{"compound": "amorphous In-Ga oxide (In:Ga = 2:1)", "system": "In atom (bonded to 5 O; 2.87 Å from the defect) at an O vacancy holding one H (charge -1; as H on metal; the missing O was bonded to 2 In and 1 Ga; nearest metals In at 1.4 Å, In at 1.9 Å, Ga at 2.2 Å, In at 3.4 Å and In at 3.4 Å)", "method": "r²SCAN", "remark": "not checked against measurements; a learned potential made the glass; metals trap two of the electrons, and in HSE06 such forms are almost never as stable as charge +1; without the cell's charged background, about 0.2 eV higher per unit of positive charge; with the core hole its sign may differ", "initial-state In 1s binding-energy shift (relative to its element's mean in the defect-free film) [eV]": -0.09, "initial-state In 1s binding-energy shift (relative to the same atom without the defect) [eV]": 0.19}
{"compound": "an adlayer of NH2 on Al/Sc-terminated Al3Sc(111)", "system": "1.16 nm² cell", "method": "optB88-vdW//rev-vdW-DF2", "remark": "not checked against measurements", "mean formation energy per adsorbate (11.2 per nm², against NH3(g) and H2(g)) [eV]": -0.74, "mean formation energy per adsorbate (12.1 per nm², against NH3(g) and H2(g)) [eV]": -0.61}
{"compound": "w-GaN:Sc with Sc at 16.7% of cation sites, located in every other (0001) cation plane", "system": "stress-free, Ga40Sc8N48 cell, single domain", "method": "r2SCAN+rVV10", "clamped-ion piezoelectric constant e33 [C/m²]": -0.90, "internal-strain part of the piezoelectric constant e33 [C/m²]": 1.98, "clamped-ion elastic constant C33 [GPa]": 408}
{"compound": "interstitial H atom in the vicinity of the a-Al₂O₃/a-InGa₃Zn₂O₈ interface", "system": "4.0 Å into the amorphous InGa3Zn2O8 from interface 1, bonded to 1 O at charge +1, bonded to 1 Ga + 1 Zn at charge -1", "method": "HSE06", "remark": "one site in one model; one charge is only metastable; the glass itself may hold the carrier; includes a wider rearrangement of the stack; this method missed its lab check; includes rebonding", "mass-weighted displacement ΔQ between the charge states (+1/-1) [amu^½ Å]": 15.1}
{"compound": "Σ3 (110) twist grain boundary in rock-salt TiN", "method": "r²SCAN", "radius of the largest interstitial hole, to the nearest nucleus [Å]": 2.34}
{"compound": "amorphous In-Ga-Zn oxide (In:Ga:Zn = 3:1:1)", "system": "In atom (bonded to 5 O; 3.62 Å from the defect) at an O vacancy (charge 0; the missing O was bonded to 3 In; nearest metals In at 1.7 Å, In at 2.0 Å, In at 2.6 Å, Zn at 3.3 Å and In at 3.6 Å)", "method": "r²SCAN", "remark": "not checked against measurements; a learned potential made the glass; with the core hole its sign may differ", "initial-state In 1s binding-energy shift (relative to its element's mean in the defect-free film) [eV]": 0.07, "initial-state In 1s binding-energy shift (relative to the same atom without the defect) [eV]": -0.10}
{"compound": "the gas-phase reaction Al(GeH3)Cl2 → AlCl2 + GeH3", "method": "a collision-limit estimate on PBE0-D3(BJ)", "remark": "not checked against measurements", "log10 of an upper bound on the high-pressure rate constant in s⁻¹ (200 °C)": -13.7, "log10 of an upper bound on the high-pressure rate constant in s⁻¹ (300 °C)": -8.3, "log10 of an upper bound on the high-pressure rate constant in s⁻¹ (400 °C)": -4.6}
{"compound": "thermal Mo ALD (Mo(N(CH₃)₂)4 + NH₃) on Mo(321)", "system": "doses: 10 Pa for 2 s then 100 Pa for 10 s, with 5 s purges", "method": "a mean-field microkinetic model on optB88-vdW//rev-vdW-DF2 (worse than guessing on published processes)", "remark": "this model missed its lab check; every site acts as a step edge in the model; the model has no sink for the precursor's carbon, so any that stays limits growth; saturation is unsure, as dense layers rebuild the surface; no growth of Mo, with solid C favoured; that may be false, as this functional puts deposition too far uphill", "net Mo growth per cycle (100 °C) [atoms/nm²]": 0.00, "net Mo growth per cycle (200 °C) [atoms/nm²]": 0.00, "net Mo growth per cycle (300 °C) [atoms/nm²]": 0.00, "net Mo growth per cycle (400 °C) [atoms/nm²]": 0.00}
{"compound": "iridium monosilicide (IrSi)", "space_group": "No. 62", "system": "randomly distributed Si vacancies, 12.0 per 100 lattice sites, or 24% of the Si sites", "method": "r2SCAN on PBEsol geometries", "remark": "a cell changed shape, which a film might not allow", "rough share of the projected density of states at the Fermi level (on Si) [%]": 8, "rough share of the projected density of states at the Fermi level (on Ir) [%]": 92}
{"compound": "amorphous InGaZnO4", "system": "O atom (bonded to 3 In and 1 Ga; 2.92 Å from the defect) at interstitial H (charge -1; as a hydroxyl; nearest metals Zn at 2.4 Å, Zn at 2.5 Å, Zn at 2.6 Å, In at 2.6 Å and Ga at 2.8 Å)", "method": "LAK on r2SCAN geometries", "remark": "such values missed their lab check; a learned potential made the glass; it may ionize in a larger cell; metals trap two of the electrons, and in HSE06 such forms are almost never as stable as charge +1", "quadrupole coupling C_Q of ¹⁷O [MHz]": 1.85}
{"compound": "c-silicon", "system": "oxygen substitutional (OSi), in its lowest form at each charge", "method": "HSE06", "change in formation energy at a hydrostatic volume change of +1.5% (charge +1, Fermi level at the valence band top) [meV]": 36, "change in formation energy at +1% strain under uniaxial stress along [110] in the most favourable orientation (charge +1, Fermi level at the valence band top) [meV]": 19}
{"compound": "4H-silicon carbide", "system": "boron incorporated on the carbon sublattice (BC), 4H polytype, quasi-cubic (k) C site, neutral, 1 unpaired electron, 1e20 defects/cm³", "method": "HSE06 (partly with r2SCAN force constants) + T-matrix and Boltzmann transport", "remark": "the same calculation in r2SCAN missed its lab check; leaves out scattering by the defect's spin or reorientation; rough, as its electronic state depends on the k-points; the force constants are rough", "lattice thermal conductivity at 300 K (perpendicular to c) [W/(m K)]": 174, "lattice thermal conductivity at 300 K (along c) [W/(m K)]": 184}
{"compound": "amorphous 1:3:6 indium-gallium-zinc oxide", "system": "Ga atom (bonded to 5 O; 3.55 Å from the defect) at interstitial H (charge +1; as a hydroxyl; nearest metals Zn at 2.5 Å, In at 2.5 Å, Zn at 2.8 Å, In at 2.8 Å and Zn at 2.8 Å)", "method": "LAK on r2SCAN geometries", "remark": "such values missed their lab check; a learned potential made the glass", "quadrupole coupling C_Q of ⁷¹Ga [MHz]": 20.5}
{"compound": "gas-phase reaction RuH2(PF3)4 → RuH2(PF3)3 + PF3", "method": "rev-vdW-DF2//PBE0-D3(BJ)", "remark": "the same calculation in ωB97M-V missed its lab check", "reaction enthalpy at 298 K [kJ/mol]": 169.6}
{"compound": "indium zinc oxide (amorphous, 1 In per 5 Zn)", "system": "O atom (bonded to 3 Zn; to 4 Zn without the defect; 1.61 Å from the defect) at interstitial H (charge -1; as a hydroxyl; nearest metals Zn at 2.3 Å, Zn at 2.3 Å, Zn at 2.6 Å, Zn at 2.7 Å and Zn at 2.9 Å)", "method": "r²SCAN", "remark": "such values missed their lab check; a learned potential made the glass; it may ionize in a larger cell; metals trap two of the electrons, and in HSE06 such forms are almost never as stable as charge +1; the sign means little, as η is near 1", "quadrupole coupling C_Q of ¹⁷O [MHz]": 3.38, "field-gradient asymmetry η": 0.95}
{"compound": "gas-phase dissociative electron attachment e⁻ + GeHMe3 → GeHMe2 + CH3⁻", "method": "B2GP-PLYP-D3(BJ)//ωB97X-D3(BJ)", "remark": "not checked against measurements", "thermochemical threshold energy at 0 K [eV]": 3.41}
{"compound": "the gas-phase protolysis RhCl(CO)2 + CH3CH(CH3)OH → Rh(CH3CH(CH3)O)(CO)2 + HCl", "method": "transition-state theory with Eckart tunneling on PBE0-D3(BJ)//ωB97X-D3(BJ)", "remark": "the same calculation in ωB97M-V missed its lab check on rates", "log10 of the rate constant in cm³ molecule⁻¹ s⁻¹ (100 °C, high-pressure limit)": -19.5, "log10 of the rate constant in cm³ molecule⁻¹ s⁻¹ (200 °C, high-pressure limit)": -18.8, "log10 of the rate constant in cm³ molecule⁻¹ s⁻¹ (300 °C, high-pressure limit)": -18.3, "log10 of the rate constant in cm³ molecule⁻¹ s⁻¹ (400 °C, high-pressure limit)": -17.9}
{"compound": "the product complex of the gas-phase reaction SiCl(CH3)3 + Si(OH)(OSiH3)3 → Si(OH)(CH3)3 + SiCl(OSiH3)3", "system": "singlet; second reactant: a molecular model of a lone silanol; surface modeled: silica", "method": "ωB97M-V//ωB97X-D3(BJ)", "remark": "not checked against measurements", "enthalpy at 298 K relative to the separated reactants [kJ/mol]": -4.4}
{"compound": "gaseous YH(vinyl)2⁻", "system": "doublet, anion of: hydridodivinylyttrium", "method": "ωB97X-D3(BJ)", "Y-H distance (center to ligand) [Å]": 2.062, "Y-C distance (center to ligand) [Å]": 2.346, "C-Y-C angle [degrees]": 107, "C-Y-H angle [degrees]": 112}
{"compound": "a-Si₃N₄ with an areal density of 4.3 per nm² for NH₂ and 4.3 per nm² for NH", "system": "reaction [C6H5S]* + MoCl5 → Cl* + [C6H5S]MoCl4 at a full inhibitor layer of benzenethiol (bound by PhSH + NH2* → C6H5S* + NH3; 3.4 per nm²), 1.16 nm² cell, gas at 10 Pa", "method": "transition-state theory on optB88-vdW//r2SCAN+rVV10", "remark": "not checked against measurements; from a constrained structure, not a true saddle; its edge-sharing tetrahedra may be unusually reactive; one patch of a glass that a learned potential made; the slab has a lower form; with estimated vibrations", "log10 of the net rate per site in s⁻¹, ignoring competing reactions (250 °C)": -7.5, "log10 of the net rate per site in s⁻¹, ignoring competing reactions (400 °C)": -6.3, "log10 of the net rate per site in s⁻¹, ignoring competing reactions (550 °C)": -5.5}
{"compound": "gaseous Ti(OMe)", "system": "name: methoxotitanium", "method": "ωB97X-D3(BJ)", "remark": "a ground state's spin is unsure", "Ti-O distance [Å]": 1.819}
{"compound": "oxygen interstitial (O_i) in a-In-Ga-Zn-O with In:Ga:Zn = 2:1:3", "system": "at a site where it rests at charge 0 as a peroxide ion, with O bonded to In at 2.15 Å, In at 2.27 Å, and O bonded to Zn at 1.93 Å, Zn at 2.07 Å", "method": "DD-PBE0", "remark": "a learned potential made the glass; not checked against measurements, and a related check on crystals missed; a single hole may be bound too weakly; one site in one model", "transition level below conduction band (0/-1) [eV]": 0.44, "transition level below conduction band (-1/-2) [eV]": 1.30, "transition level above valence band (0/-1) [eV]": 2.37, "transition level above valence band (-1/-2) [eV]": 1.51}
{"compound": "amorphous 1:3:2 indium-gallium-zinc oxide", "system": "Zn atom (bonded to 4 O; 3.71 Å from the defect) at an O vacancy holding two H (charge 0; as two H on metals; the missing O was bonded to 1 In, 1 Ga and 2 Zn; nearest metals Zn at 1.7 Å, Ga at 1.9 Å, Zn at 2.3 Å, In at 2.4 Å and Zn at 3.5 Å)", "method": "HSE06 on r2SCAN geometries", "remark": "such values missed their lab check; a learned potential made the glass", "quadrupole coupling C_Q of ⁶⁷Zn [MHz]": 31.6}
{"compound": "amorphous 3:1:2 indium-gallium-zinc oxide", "system": "O atom (bonded to 2 In and 1 Ga; 2.82 Å from the defect) at interstitial H (charge -1; as a hydroxyl; nearest metals Zn at 2.4 Å, Zn at 2.4 Å, In at 2.6 Å, In at 2.7 Å and In at 2.9 Å)", "method": "r²SCAN", "remark": "such values missed their lab check; a learned potential made the glass; the structure isn't a minimum in HSE06; it may ionize in a larger cell; metals trap two of the electrons, and in HSE06 such forms are almost never as stable as charge +1; includes a lasting rearrangement of the glass", "quadrupole coupling C_Q of ¹⁷O [MHz]": 4.17, "field-gradient asymmetry η": 0.50}